Computed values

- one iron atom on an unsupported 1H-MoSe2 monolayer with a pair of selenium vacancies stacked directly above one another in the two faces: r²SCAN+rVV10 (remark: this method missed its lab check) E_ads at the most favorable site, referenced to the isolated atom, positive for binding 3.64 eV, energy of the transition state for crossing the sheet, with the free atom as zero -2.03 eV, lowest-energy-site energy with respect to bulk iron 1.24 eV, energy relative to bulk Fe at the transition state for passing through 2.85 eV, energy change from an adatom on the pristine sheet to the most stable site -1.97 eV, transition-state energy of through-layer migration, adatom on the pristine layer as reference -0.36 eV
- copper (space group #225), Ag_Cu-C_i pair, 108-site supercell, 3.06 Å apart, sharing 3 host neighbours, C beside 6 Cu: PBEsol on rescaled r²SCAN geometries (remark: not checked against measurements) binding energy (positive for attraction) 0.081 eV
- aluminum (space group #225), interstitial H-H pair, 108-site supercell, 2.79 Å apart, sharing 1 host neighbour, each H beside 4 Al: RPBE on rescaled r²SCAN geometries (remark: not checked against measurements; takes r2SCAN's k-mesh correction, which is too large for this functional) binding energy (positive for attraction) -0.030 eV
- lone tin atom on a free-standing one-layer 1H-MoSe2 membrane with one missing Se atom in the top face: rev-vdW-DF2 on r²SCAN+rVV10 geometries (remark: the same calculation in r2SCAN+rVV10 missed its lab check) E_ads at the most favorable site, referenced to the isolated atom, positive for binding 3.40 eV, energy of the transition state for crossing the sheet, with the free atom as zero 2.27 eV, energy change from an adatom on the pristine sheet to the most stable site -2.29 eV, transition-state energy of through-layer migration, adatom on the pristine layer as reference 3.38 eV
- one silver atom on an unsupported, defect-free monolayer of 1T-SnS2: r²SCAN+rVV10 (remark: this method missed its lab check) E_ads at the most favorable site, referenced to the isolated atom, positive for binding 1.71 eV, energy of the transition state for crossing the sheet, with the free atom as zero 1.07 eV, lowest-energy-site energy with respect to bulk silver 1.46 eV, energy relative to bulk Ag at the transition state for passing through 4.24 eV
- one Cu atom on free-standing graphene with a four-atom hole (one C and its three neighbours) whose 6 rim atoms each carry one H: r²SCAN+rVV10 (remark: this method missed its lab check) E_ads at the most favorable site, referenced to the isolated atom, positive for binding 1.67 eV, energy of the transition state for crossing the sheet, with the free atom as zero -0.68 eV, lowest-energy-site energy with respect to bulk copper 2.47 eV, energy relative to bulk Cu at the transition state for passing through 3.45 eV, energy change from an adatom on the pristine sheet to the most stable site -1.04 eV, transition-state energy of through-layer migration, adatom on the pristine layer as reference -0.06 eV
- one Zn atom on free-standing monolayer h-BN with a 21.8° tilt boundary of pentagons and heptagons, with B-B bonds: HSE06+rVV10 on r²SCAN+rVV10 geometries (remark: the same calculation in r2SCAN+rVV10 missed its lab check) E_ads at the most favorable site, referenced to the isolated atom, positive for binding 0.18 eV, energy of the transition state for crossing the sheet, with the free atom as zero 4.96 eV, energy change from an adatom on the pristine sheet to the most stable site -0.03 eV, transition-state energy of through-layer migration, adatom on the pristine layer as reference 5.10 eV
- single Mg atom on freestanding 1T-ZrS2 monolayer with one S vacancy in the top S layer: r²SCAN+rVV10 (remark: this method missed its lab check; a site away from the opening is lower) E_ads at the most favorable site, referenced to the isolated atom, positive for binding 1.81 eV, lowest-energy-site energy with respect to bulk magnesium 0.00 eV, energy change from an adatom on the pristine sheet to the most stable site 0.19 eV